Computed values

* zirconium mononitride (ZrN) [Fm-3m], in shear on (001) along [100], other stresses relaxed: r²SCAN volume change (at 35% shear strain) 5.2 %
* Mo3Al [Pm-3n], Cr3Si-type structure, in shear on (011) along [100], other stresses relaxed: r²SCAN volume change (at 1.4% shear strain) 0.0 %, volume change (at 3.5% shear strain) 0.1 %, volume change (at 7% shear strain) 0.2 %, volume change (at 10.5% shear strain) 0.4 %, volume change (at 14% shear strain) 0.8 %, volume change (at 17.5% shear strain) 1.2 %
* zirconium (Zr) [P6_3/mmc], in tension along [2-1-10], other stresses relaxed: r²SCAN volume change (at 6.2% tensile strain) 1.4 %, volume change (at 7.5% tensile strain) 1.1 %
* CoAl [Pm-3m], under a constant hydrostatic pressure of 8 GPa, in tension along [111], other stresses relaxed, stress and strain counted from the hydrostatic state: r²SCAN (remark: run without spin, though a magnetic state lies lower at the highest stress) volume change (at 1% tensile strain) 0.6 %, volume change (at 2.5% tensile strain) 1.5 %, volume change (at 5% tensile strain) 3.1 %, volume change (at 7.5% tensile strain) 4.5 %, volume change (at 10% tensile strain) 5.9 %, volume change (at 12.5% tensile strain) 7.3 %
* TiN [Fm-3m], ordered alloy with O on 1 of 8 N sites, neutral Ti8N7O cell of symmetry Fm-3m, in tension along [100], other stresses relaxed: r²SCAN volume change (at 1% tensile strain) 0.6 %, volume change (at 2.5% tensile strain) 1.6 %, volume change (at 5% tensile strain) 3.2 %, volume change (at 7.5% tensile strain) 4.8 %, volume change (at 10% tensile strain) 6.5 %, volume change (at 11.2% tensile strain) 7.3 %
* indium(III) phosphide (InP) [F-43m], ordered substitutional alloy with Si occupying 1/8 of the In sites, neutral In7SiP8 cell of symmetry F-43m, in shear on (111) along [11-2], other stresses relaxed: r²SCAN volume change (at 38.5% shear strain) -6.8 %, volume change (at 39.4% shear strain) -7.1 %
* nickel monogermanide (NiGe) [Pnma], MnP-type structure, axes b < a < c, in tension along [010], other stresses relaxed: r²SCAN volume change (at 1% tensile strain) 0.3 %, volume change (at 2.5% tensile strain) 0.7 %, volume change (at 5% tensile strain) 1.3 %, volume change (at 7.5% tensile strain) 2.1 %, volume change (at 8.8% tensile strain) 2.5 %, volume change (at 10% tensile strain) 2.9 %